{"formula": "densified a-SiO2 with one extra Co atom", "case": "charge q = -1, E_F − E_VBM = E_g/2, mean of the per-cell minimum-energy sites", "xc": "r2SCAN+rVV10 on r2SCAN geometries", "remark": "not checked against measurements; the glass is a bond-switching model", "dissolution energy relative to bulk Co [eV]": 4.66, "E_sol vs. isolated Co atom [eV]": -0.23}
{"formula": "slab model of the orthorhombic Pca21 Hf0.5Zr0.5O2 (111) surface (free-standing, 6 cation layers)", "case": "polar axis c, Hf and Zr in alternate planes, with 1 × (OH⁻ added on the positive face and H⁺ added on the negative face), doped with 2 Y for Hf and 1 O vacancy per 45 Å² cell, dopants in the outermost cation layer at the polarization's negative face", "xc": "LDA on r2SCAN+rVV10 geometries", "remark": "not checked against measurements; includes a lasting rearrangement of the host", "solution energy with chemical potentials set by bixbyite-type Y2O3 and m-HfO2 [eV per Y]": -0.523}
{"formula": "the gas-phase ligand exchange RuHF4 + BH3 → RuH2F3 + BH2F", "xc": "CCSD(T)//ωB97X-D3(BJ)", "remark": "not checked against measurements; a species has a lower, rearranged form; a species is a high-lying doublet, not what would really form", "H(products) − H(reactants) at 298 K [kJ mol⁻¹]": -58.3}
{"formula": "thermal Ni(CH2CHCH2)Cp/NH3 ALD of Ni on Ni(111)", "case": "doses: 10 Pa for 2 s then 100 Pa for 10 s, with 5 s purges", "xc": "a mean-field microkinetic model on r2SCAN+rVV10//rev-vdW-DF2 (worse than guessing on published processes)", "remark": "this model missed its lab check; the model has no sink for the precursor's carbon, so any that stays limits growth; no sign that the precursor is stable; saturation is unsure, as dense layers rebuild the surface", "upper temperature limit of the ALD window (scanned from 50 to 400 °C) [°C]": 400}
{"formula": "aqueous-phase reaction of OH⁻ with Ge(GeH3)(OH)2-GeH3 (Ge cluster model) that breaks the Ge-Ge bond", "case": "microsolvated by 4 extra waters, 1 mol/L etchant, associative route", "xc": "r2SCAN-D4/SMD//B3LYP-D4", "remark": "this method missed its lab check; the change with temperature is unreliable; ωB97M-V's barriers for Ge and SiGe are far above those from measured etch rates", "log10 of the reaction rate per bond in 1/s from the Eyring equation at 80 °C with 1 M etchant": 3.3}
{"formula": "amorphous In-Ga-Zn-O (In:Ga:Zn = 3:1:2)", "case": "O atom (bonded to 2 In and 2 Zn; 3.50 Å from the defect) at an O vacancy (charge +2; the missing O was bonded to 3 In; nearest metals In at 2.5 Å, In at 2.6 Å, In at 3.0 Å, Zn at 3.2 Å and Zn at 3.4 Å)", "xc": "r²SCAN", "remark": "not checked against measurements; a learned potential made the glass; without the cell's charged background, about 0.2 eV higher per unit of positive charge; with the core hole its sign may differ", "initial-state contribution to the O 1s binding energy shift from the average over O atoms in the defect-free film [eV]": -0.12, "change in the atom's initial-state O 1s binding energy on introducing the defect [eV]": -0.02}
{"formula": "In on Si's site near the interface of amorphous SiO2 on amorphous InGaZnO4 (model 2)", "case": "1.6 Å into the amorphous SiO2 from interface 1, at a site bonded to 4 O, Fermi level at the VBM of amorphous InGaZnO4, against tetragonal In and Si", "xc": "r²SCAN", "remark": "one site in one model; not checked against measurements", "E_f (q = -1) [eV]": 7.04}
{"formula": "amorphous Ga-Zn-O with Ga:Zn = 2:1", "case": "Ga atom (bonded to 4 O; 3.98 Å from the defect) at an O vacancy holding one H (charge -1; as H on metal; the missing O was bonded to 3 Ga; nearest metals Ga at 1.7 Å, Ga at 1.8 Å, Ga at 2.2 Å, Zn at 2.9 Å and Ga at 3.1 Å)", "xc": "LAK on r2SCAN geometries", "remark": "such values missed their lab check; a learned potential made the glass; metals trap two of the electrons", "NQCC C_Q for Ga-71 [MHz]": 15.3}
{"formula": "diamond-cubic germanium", "sg": "Fd-3m, no. 227", "case": "Ta at a substitutional site (Ta_{Ge}), charge state +1, off-site Ta (interstitial–vacancy-like), free-carrier scattering neglected, defect concentration 1×10²⁰ cm⁻³", "xc": "HSE06 (partly with r2SCAN force constants) + T-matrix and Boltzmann transport", "remark": "the same calculation in r2SCAN missed its lab check on dopants that give free carriers; from a small supercell, whose images affect the defect strongly", "avg. phonon-defect scattering rate (ΔIFC only, f = 0.5 THz) [ns⁻¹]": 0.062, "avg. phonon-defect scattering rate (ΔIFC only, f = 1 THz) [ns⁻¹]": 1.1, "avg. phonon-defect scattering rate (ΔIFC only, f = 1.5 THz) [ns⁻¹]": 8.5, "avg. phonon-defect scattering rate (ΔIFC only, f = 2 THz) [ns⁻¹]": 76, "avg. phonon-defect scattering rate (ΔIFC only, f = 3 THz) [ns⁻¹]": 140, "avg. phonon-defect scattering rate (ΔIFC only, f = 4 THz) [ns⁻¹]": 170}
{"formula": "HfO2(-111) (monoclinic, hydroxylated, 2.3 terminal OH nm⁻² + 2.3 bridging OH nm⁻²)", "case": "surface O atom (bonded to 3 Hf, and to Mo of the adsorbate; 1.6 Å below the adsorbate-free surface's top heavy atom) beside the adsorbed product of the step O-H* + O-MoO2Cl* → (O)2MoO2* + HCl (earlier: MoO2Cl2 binds at O-H and loses Cl as HCl), adsorption density 0.76 nm⁻²", "xc": "r2SCAN+rVV10", "remark": "the product may have lower forms", "O-Hf bond length (min) [Å]": 2.10, "length of the longest oxygen–hafnium bond [Å]": 2.16, "length of the O-Mo bond to the adsorbed species [Å]": 2.41}
{"formula": "amorphous In-Ga-Zn-O (In:Ga:Zn = 2:1:3)", "case": "O atom (bonded to 1 In and 3 Zn; 2.74 Å from the defect) at two interstitial H from a split H2 (charge 0; as one H on metal and a hydroxyl; the metals nearest to either H are Zn at 1.7 Å, Zn at 1.8 Å, Zn at 2.2 Å, In at 2.6 Å and In at 2.8 Å)", "xc": "r²SCAN", "remark": "such values missed their lab check; a learned potential made the glass", "¹⁷O quadrupole coupling constant (C_Q) [MHz]": -2.08, "electric field gradient asymmetry parameter": 0.35}
{"formula": "wurtzite-structure AlN containing 16.7 at.% beryllium and 16.7 at.% zirconium relative to total cations", "case": "0 GPa, Al32Be8Zr8N48 quasirandom supercell, single configuration", "xc": "HSE06 on r2SCAN+rVV10 geometries", "remark": "this method missed its lab check", "computed electronic band gap (counting any defect levels) [eV]": 3.4}